Relaxed structures from a DFT study of interstitial Ge at the 30° Shockley partial in Si (Fd-3m)

They can include metastable forms and reference structures, such as a clean host or a free molecule. Learned potentials proposed many of the starting structures, and made any amorphous part.

The defect in the perfect supercell (GeSi576), relaxed in r2SCAN:
577
Lattice="20.0042 -18.8602 0 20.0042 18.8602 0 0 0 15.3993" pbc="T T T"
Si 20.007 -16.5 -0.001
Si 22.23 -15.714 -0.001
Si 15.563 -13.354 -0.001
Si 22.232 -13.355 -0.001
Si 17.786 -12.57 -0.001
Si 24.452 -12.565 -0.001
Si 11.117 -10.213 -0.001
Si 17.785 -10.213 -0.001
Si 24.481 -10.204 0
Si 13.339 -9.428 -0.001
Si 20.007 -9.428 -0.001
Si 26.724 -9.412 0.001
Si 29.976 -8.267 0.007
Si 13.338 -7.072 -0.001
Si 20.003 -7.071 -0.001
Si 26.623 -7.052 0.002
Si 8.893 -6.285 -0.001
Si 15.56 -6.287 -0.001
Si 22.224 -6.285 -0.001
Si 28.801 -6.195 0.002
Si 8.893 -3.928 -0.001
Si 15.562 -3.93 -0.001
Si 22.228 -3.927 -0.001
Si 35.565 -3.933 -0.001
Si 28.899 -3.839 -0.001
Si 4.447 -3.144 -0.001
Si 11.116 -3.143 -0.001
Si 17.784 -3.143 -0.001
Si 24.449 -3.138 -0.001
Si 31.139 -3.116 0.003
Si 4.445 -0.788 -0.001
Si 11.117 -0.787 -0.001
Si 17.785 -0.786 -0.001
Si 24.451 -0.78 -0.001
Si 31.126 -0.764 0.002
Si 37.789 -0.784 -0.001
Si 0.003 0.002 -0.001
Si 6.668 -0.005 -0.001
Si 13.34 -0.003 -0.001
Si 20.007 0.002 -0.001
Si 26.673 0.008 -0.001
Si 33.35 0.014 -0.001
Si 6.664 2.349 -0.001
Si 13.341 2.354 -0.001
Si 20.008 2.359 -0.001
Si 26.674 2.365 -0.001
Si 33.347 2.368 -0.001
Si 8.886 3.133 -0.001
Si 15.563 3.141 -0.001
Si 22.23 3.147 -0.001
Si 28.897 3.149 -0.001
Si 35.569 3.151 -0.001
Si 8.872 5.486 0
Si 15.565 5.498 -0.001
Si 22.23 5.504 -0.001
Si 28.898 5.506 -0.001
Si 11.113 6.207 0.001
Si 17.787 6.288 -0.001
Si 24.453 6.291 -0.001
Si 31.121 6.29 -0.001
Si 11.205 8.565 -0.001
Si 17.791 8.646 -0.001
Si 24.454 8.648 -0.001
Si 13.39 9.408 0.003
Si 20.012 9.432 -0.001
Si 26.676 9.433 -0.001
Si 13.31 11.763 0.024
Si 26.675 11.79 -0.001
Si 15.541 12.565 0.002
Si 22.23 12.575 -0.002
Si 22.228 14.932 -0.001
Si 17.782 15.717 -0.002
Si 18.898 -15.713 1.924
Si 18.897 -13.356 1.924
Si 25.551 -13.371 1.923
Si 14.451 -12.57 1.924
Si 21.119 -12.571 1.924
Si 14.45 -10.214 1.924
Si 21.12 -10.214 1.923
Si 10.005 -9.428 1.923
Si 16.673 -9.429 1.924
Si 23.343 -9.43 1.918
Si 10.005 -7.071 1.923
Si 16.671 -7.072 1.924
Si 23.323 -7.073 1.931
Si 12.227 -6.286 1.923
Si 18.892 -6.286 1.924
Si 25.535 -6.277 1.934
Si 5.559 -3.928 1.924
Si 12.228 -3.929 1.924
Si 18.895 -3.929 1.924
Si 25.558 -3.921 1.926
Si 32.246 -3.905 1.931
Si 7.782 -3.143 1.924
Si 14.451 -3.145 1.924
Si 21.117 -3.141 1.924
Si 27.775 -3.119 1.938
Si 34.466 -3.129 1.923
Si 1.112 -0.786 1.924
Si 7.782 -0.787 1.924
Si 14.452 -0.788 1.924
Si 21.118 -0.784 1.924
Si 27.782 -0.767 1.931
Si 34.461 -0.774 1.924
Si 3.334 -0.003 1.924
Si 10.005 -0.003 1.924
Si 16.674 -0.001 1.924
Si 23.34 0.004 1.924
Si 30.009 0.011 1.927
Si 36.682 0.008 1.924
Si 3.332 2.353 1.924
Si 10.004 2.354 1.925
Si 16.675 2.356 1.924
Si 23.341 2.362 1.924
Si 30.009 2.367 1.926
Si 36.68 2.364 1.924
Si 5.553 3.135 1.924
Si 12.231 3.128 1.93
Si 18.896 3.144 1.924
Si 25.563 3.15 1.924
Si 32.232 3.149 1.924
Si 12.238 5.481 1.937
Si 18.898 5.502 1.924
Si 25.564 5.506 1.923
Si 32.232 5.506 1.924
Si 7.767 6.263 1.933
Si 14.457 6.278 1.928
Si 21.12 6.289 1.924
Si 27.787 6.291 1.923
Si 14.478 8.632 1.935
Si 21.122 8.647 1.924
Si 27.788 8.648 1.923
Si 16.69 9.433 1.93
Si 23.343 9.434 1.923
Si 16.675 11.791 1.92
Si 23.342 11.791 1.923
Si 18.897 12.575 1.923
Si 25.564 12.576 1.923
Si 18.895 14.932 1.923
Si 21.117 15.717 1.924
Si 27.751 -10.248 1.956
Si 30.046 -7.003 2.012
Si 32.264 -6.256 1.957
Si 9.965 9.355 2.025
Si 20.006 -16.501 3.849
Si 22.228 -15.716 3.849
Si 15.561 -13.357 3.849
Si 22.227 -13.359 3.85
Si 17.784 -12.572 3.849
Si 24.448 -12.574 3.85
Si 11.116 -10.213 3.848
Si 17.784 -10.215 3.848
Si 13.338 -9.428 3.848
Si 20.006 -9.429 3.848
Si 13.337 -7.072 3.848
Si 8.894 -6.285 3.848
Si 15.559 -6.287 3.848
Si 8.894 -3.929 3.849
Si 15.562 -3.931 3.848
Si 22.227 -3.927 3.85
Si 35.57 -3.925 3.849
Si 4.449 -3.142 3.849
Si 11.116 -3.144 3.849
Si 17.784 -3.143 3.848
Si 4.448 -0.785 3.849
Si 11.117 -0.788 3.849
Si 17.785 -0.786 3.848
Si 37.79 -0.783 3.849
Si 0.004 0.002 3.849
Si 6.671 -0.001 3.849
Si 20.007 0.002 3.848
Si 33.344 0.005 3.849
Si 6.67 2.356 3.849
Si 20.008 2.359 3.848
Si 33.343 2.362 3.849
Si 22.23 3.147 3.848
Si 35.566 3.147 3.849
Si 28.896 3.151 3.85
Si 22.231 5.504 3.848
Si 28.897 5.507 3.849
Si 17.788 6.287 3.85
Si 24.453 6.292 3.848
Si 31.12 6.291 3.849
Si 24.455 8.649 3.847
Si 26.677 9.434 3.848
Si 20.01 11.79 3.848
Si 26.676 11.79 3.848
Si 22.232 12.576 3.848
Si 22.23 14.933 3.848
Si 17.787 15.72 3.849
Si 24.433 -10.215 3.854
Si 26.652 -9.435 3.866
Si 19.998 -7.072 3.852
Si 26.647 -7.076 3.853
Si 22.217 -6.285 3.854
Si 28.854 -6.259 3.906
Si 28.892 -3.905 3.858
Si 24.448 -3.136 3.851
Si 31.12 -3.134 3.852
Si 24.45 -0.779 3.851
Si 31.119 -0.777 3.851
Si 13.342 -0.008 3.851
Si 26.67 0.014 3.854
Si 13.344 2.347 3.854
Si 26.672 2.369 3.851
Si 8.895 3.138 3.852
Si 15.565 3.138 3.851
Si 8.894 5.494 3.853
Si 15.567 5.494 3.852
Si 11.123 6.262 3.859
Si 11.163 8.615 3.912
Si 17.797 8.645 3.853
Si 13.368 9.436 3.853
Si 20.016 9.433 3.851
Si 13.36 11.795 3.866
Si 15.579 12.576 3.853
Si 18.895 -15.715 5.774
Si 18.894 -13.358 5.774
Si 25.562 -13.359 5.774
Si 14.45 -12.571 5.773
Si 21.115 -12.573 5.775
Si 14.448 -10.214 5.773
Si 21.109 -10.215 5.777
Si 27.784 -10.218 5.777
Si 10.006 -9.427 5.773
Si 16.67 -9.43 5.772
Si 23.329 -9.429 5.779
Si 10.004 -7.071 5.773
Si 16.667 -7.073 5.774
Si 23.328 -7.071 5.778
Si 30.012 -7.072 5.786
Si 12.226 -6.287 5.773
Si 18.887 -6.286 5.774
Si 25.55 -6.284 5.779
Si 32.233 -6.282 5.775
Si 5.56 -3.927 5.773
Si 12.228 -3.93 5.774
Si 18.893 -3.929 5.774
Si 25.559 -3.925 5.775
Si 32.232 -3.924 5.774
Si 7.783 -3.143 5.774
Si 14.451 -3.148 5.774
Si 21.115 -3.14 5.774
Si 27.779 -3.128 5.78
Si 34.456 -3.14 5.773
Si 1.115 -0.783 5.774
Si 7.783 -0.786 5.774
Si 14.454 -0.793 5.774
Si 21.117 -0.783 5.774
Si 27.782 -0.772 5.778
Si 34.455 -0.783 5.774
Si 3.338 0.002 5.774
Si 10.006 -0.003 5.775
Si 16.675 -0.003 5.774
Si 23.338 0.006 5.774
Si 30.007 0.008 5.775
Si 36.677 0.002 5.774
Si 3.337 2.359 5.774
Si 10.007 2.353 5.776
Si 16.677 2.353 5.774
Si 23.34 2.363 5.774
Si 30.008 2.365 5.774
Si 36.676 2.36 5.774
Si 5.559 3.144 5.774
Si 12.232 3.131 5.779
Si 18.898 3.143 5.774
Si 32.231 3.148 5.774
Si 25.561 3.154 5.774
Si 12.236 5.487 5.781
Si 18.9 5.501 5.773
Si 25.563 5.51 5.774
Si 32.231 5.505 5.774
Si 7.782 6.285 5.775
Si 14.455 6.285 5.774
Si 21.121 6.289 5.773
Si 27.786 6.293 5.773
Si 14.465 8.644 5.778
Si 21.127 8.647 5.774
Si 27.788 8.649 5.773
Si 10.001 9.432 5.787
Si 16.686 9.432 5.777
Si 23.347 9.434 5.773
Si 16.685 11.79 5.777
Si 23.346 11.791 5.772
Si 18.905 12.576 5.776
Si 25.567 12.576 5.773
Si 18.899 14.934 5.774
Si 21.121 15.72 5.774
Si 20.007 -16.501 7.699
Si 22.229 -15.715 7.699
Si 15.56 -13.358 7.699
Si 22.228 -13.358 7.699
Si 17.782 -12.572 7.699
Si 24.451 -12.573 7.699
Si 11.116 -10.213 7.698
Si 17.777 -10.215 7.699
Si 24.448 -10.215 7.699
Si 13.339 -9.429 7.699
Si 19.997 -9.429 7.699
Si 26.673 -9.43 7.699
Si 13.336 -7.072 7.699
Si 19.996 -7.072 7.699
Si 26.669 -7.072 7.699
Si 8.894 -6.285 7.699
Si 15.558 -6.288 7.699
Si 22.216 -6.284 7.699
Si 28.893 -6.285 7.699
Si 8.894 -3.929 7.699
Si 15.562 -3.932 7.699
Si 22.225 -3.926 7.699
Si 28.896 -3.924 7.699
Si 35.568 -3.926 7.698
Si 4.45 -3.141 7.699
Si 11.117 -3.146 7.699
Si 17.783 -3.144 7.699
Si 24.448 -3.138 7.699
Si 31.119 -3.138 7.699
Si 4.449 -0.784 7.699
Si 11.118 -0.789 7.699
Si 17.785 -0.787 7.699
Si 24.449 -0.78 7.698
Si 31.119 -0.78 7.698
Si 37.789 -0.783 7.698
Si 0.003 0.002 7.698
Si 6.672 0.001 7.699
Si 13.343 -0.01 7.699
Si 20.006 0.002 7.699
Si 26.669 0.015 7.698
Si 33.343 0.004 7.698
Si 13.346 2.345 7.699
Si 6.671 2.358 7.699
Si 20.008 2.359 7.699
Si 26.671 2.37 7.698
Si 33.342 2.361 7.698
Si 8.895 3.141 7.699
Si 15.566 3.139 7.698
Si 22.229 3.148 7.699
Si 35.565 3.146 7.699
Si 28.895 3.152 7.697
Si 8.895 5.499 7.699
Si 15.568 5.496 7.697
Si 22.231 5.505 7.699
Si 28.897 5.508 7.698
Si 11.118 6.284 7.699
Si 17.79 6.286 7.698
Si 24.452 6.294 7.699
Si 31.12 6.291 7.698
Si 11.122 8.644 7.698
Si 17.799 8.644 7.698
Si 24.456 8.65 7.698
Si 13.345 9.432 7.698
Si 20.018 9.432 7.698
Si 26.678 9.434 7.699
Si 13.342 11.79 7.693
Si 20.02 11.79 7.697
Si 26.676 11.791 7.699
Si 15.567 12.576 7.697
Si 22.239 12.577 7.697
Si 22.233 14.934 7.698
Si 17.786 15.72 7.698
Si 18.895 -15.715 9.623
Si 18.894 -13.358 9.623
Si 25.562 -13.359 9.624
Si 14.45 -12.571 9.624
Si 21.116 -12.572 9.623
Si 14.449 -10.214 9.624
Si 21.11 -10.215 9.621
Si 27.784 -10.218 9.622
Si 10.006 -9.428 9.624
Si 16.67 -9.429 9.625
Si 23.329 -9.429 9.62
Si 10.004 -7.071 9.624
Si 16.668 -7.073 9.624
Si 23.327 -7.071 9.619
Si 30.013 -7.072 9.612
Si 12.226 -6.287 9.624
Si 18.888 -6.286 9.623
Si 25.548 -6.284 9.618
Si 32.235 -6.282 9.612
Si 5.56 -3.927 9.624
Si 12.228 -3.93 9.624
Si 18.894 -3.929 9.624
Si 25.559 -3.925 9.623
Si 32.233 -3.924 9.622
Si 7.783 -3.143 9.623
Si 14.451 -3.148 9.624
Si 21.116 -3.14 9.624
Si 27.779 -3.127 9.617
Si 34.456 -3.139 9.623
Si 1.116 -0.783 9.623
Si 7.783 -0.786 9.623
Si 14.453 -0.793 9.623
Si 21.117 -0.783 9.624
Si 27.782 -0.771 9.619
Si 34.455 -0.782 9.623
Si 3.338 0.002 9.623
Si 10.006 -0.003 9.623
Si 16.674 -0.002 9.623
Si 23.338 0.006 9.623
Si 30.005 0.012 9.619
Si 36.678 0.003 9.623
Si 3.337 2.359 9.623
Si 10.007 2.353 9.622
Si 16.676 2.355 9.623
Si 23.34 2.363 9.623
Si 30.007 2.368 9.621
Si 36.677 2.36 9.623
Si 5.56 3.144 9.623
Si 12.232 3.131 9.619
Si 18.898 3.144 9.624
Si 32.231 3.148 9.623
Si 25.561 3.154 9.623
Si 12.236 5.487 9.616
Si 18.899 5.501 9.624
Si 25.563 5.509 9.623
Si 32.231 5.505 9.623
Si 7.782 6.285 9.623
Si 14.456 6.282 9.621
Si 21.121 6.29 9.624
Si 27.786 6.292 9.623
Si 14.467 8.639 9.614
Si 21.127 8.647 9.623
Si 27.788 8.649 9.624
Si 10.002 9.432 9.61
Si 16.687 9.431 9.618
Si 23.347 9.434 9.623
Si 16.691 11.789 9.615
Si 23.344 11.791 9.625
Si 18.909 12.576 9.618
Si 25.566 12.576 9.624
Si 18.899 14.934 9.622
Si 21.121 15.72 9.623
Si 20.007 -16.501 11.548
Si 22.229 -15.716 11.548
Si 15.562 -13.356 11.548
Si 22.227 -13.359 11.548
Si 17.784 -12.571 11.549
Si 24.448 -12.574 11.548
Si 11.116 -10.213 11.549
Si 17.784 -10.215 11.549
Si 24.435 -10.215 11.544
Si 13.338 -9.428 11.549
Si 26.654 -9.435 11.534
Si 13.337 -7.072 11.549
Si 19.999 -7.072 11.546
Si 26.645 -7.075 11.543
Si 8.894 -6.285 11.549
Si 15.559 -6.287 11.549
Si 22.218 -6.285 11.545
Si 28.85 -6.257 11.488
Si 8.894 -3.929 11.548
Si 15.562 -3.931 11.549
Si 22.227 -3.927 11.548
Si 28.892 -3.903 11.54
Si 35.57 -3.925 11.547
Si 4.448 -3.142 11.548
Si 11.116 -3.144 11.549
Si 17.784 -3.143 11.549
Si 24.448 -3.136 11.546
Si 31.118 -3.125 11.54
Si 4.448 -0.785 11.548
Si 11.117 -0.788 11.548
Si 17.785 -0.786 11.549
Si 24.45 -0.779 11.547
Si 31.117 -0.77 11.542
Si 37.79 -0.782 11.548
Si 0.004 0.002 11.548
Si 6.671 -0.001 11.548
Si 13.341 -0.008 11.546
Si 20.007 0.002 11.549
Si 26.67 0.015 11.543
Si 33.344 0.007 11.547
Si 13.344 2.347 11.544
Si 6.67 2.356 11.548
Si 20.008 2.359 11.549
Si 26.673 2.369 11.546
Si 33.343 2.363 11.547
Si 8.895 3.138 11.546
Si 15.564 3.139 11.547
Si 22.23 3.147 11.549
Si 35.567 3.147 11.548
Si 28.897 3.15 11.548
Si 8.893 5.494 11.545
Si 15.566 5.496 11.547
Si 22.231 5.504 11.549
Si 28.898 5.507 11.548
Si 11.123 6.262 11.539
Si 17.788 6.287 11.548
Si 24.453 6.292 11.549
Si 31.12 6.291 11.548
Si 11.161 8.615 11.486
Si 17.796 8.645 11.544
Si 24.455 8.649 11.549
Si 13.37 9.429 11.539
Si 20.016 9.433 11.546
Si 26.677 9.433 11.549
Si 13.378 11.782 11.501
Si 20.009 11.79 11.549
Si 26.676 11.79 11.549
Si 15.586 12.576 11.538
Si 22.231 12.576 11.549
Si 22.23 14.933 11.548
Si 17.787 15.72 11.547
Si 20.006 -9.429 11.55
Si 27.752 -10.248 13.446
Si 30.015 -7.017 13.389
Ge 32.267 -6.252 13.441
Si 9.966 9.354 13.377
Si 18.899 -15.711 13.473
Si 18.898 -13.355 13.473
Si 25.551 -13.371 13.475
Si 14.451 -12.57 13.473
Si 21.119 -12.57 13.474
Si 14.45 -10.214 13.473
Si 21.121 -10.213 13.475
Si 10.005 -9.428 13.474
Si 16.673 -9.429 13.474
Si 23.344 -9.43 13.48
Si 10.005 -7.071 13.474
Si 16.671 -7.072 13.474
Si 23.325 -7.073 13.468
Si 12.227 -6.286 13.474
Si 18.892 -6.286 13.473
Si 25.538 -6.276 13.466
Si 5.559 -3.928 13.473
Si 12.228 -3.929 13.474
Si 18.895 -3.929 13.473
Si 25.558 -3.921 13.472
Si 32.245 -3.866 13.465
Si 7.782 -3.143 13.473
Si 14.451 -3.145 13.474
Si 21.117 -3.141 13.473
Si 27.775 -3.119 13.46
Si 34.471 -3.121 13.474
Si 1.112 -0.786 13.473
Si 7.782 -0.787 13.473
Si 14.452 -0.788 13.473
Si 21.118 -0.784 13.473
Si 27.783 -0.766 13.467
Si 34.464 -0.768 13.473
Si 3.334 -0.003 13.473
Si 10.005 -0.002 13.473
Si 16.674 -0.001 13.473
Si 23.34 0.004 13.473
Si 30.009 0.009 13.472
Si 36.685 0.012 13.473
Si 3.332 2.353 13.473
Si 10.004 2.355 13.473
Si 16.675 2.356 13.473
Si 23.341 2.362 13.473
Si 30.009 2.365 13.473
Si 36.681 2.367 13.473
Si 5.553 3.135 13.473
Si 12.231 3.129 13.468
Si 18.896 3.145 13.473
Si 25.563 3.15 13.473
Si 32.233 3.149 13.473
Si 12.238 5.482 13.462
Si 18.898 5.502 13.473
Si 25.564 5.506 13.473
Si 32.232 5.505 13.473
Si 7.767 6.263 13.466
Si 14.456 6.282 13.472
Si 21.12 6.29 13.473
Si 27.786 6.291 13.473
Si 14.477 8.637 13.465
Si 21.122 8.647 13.473
Si 27.788 8.648 13.474
Si 16.69 9.433 13.467
Si 23.343 9.434 13.473
Si 16.671 11.79 13.478
Si 23.342 11.791 13.473
Si 18.893 12.575 13.474
Si 25.564 12.576 13.473
Si 18.895 14.932 13.473
Si 21.117 15.717 13.473
Si 20.008 11.789 15.398
